Calculated properties

tetragonal Bi₂YbO₄I (P4/mmm); r2SCAN (remark: doubtful: two programs disagree under PBEsol); mean density of states in a window of roughly ±0.4 eV centred on E_F 1.435 states/eV per atom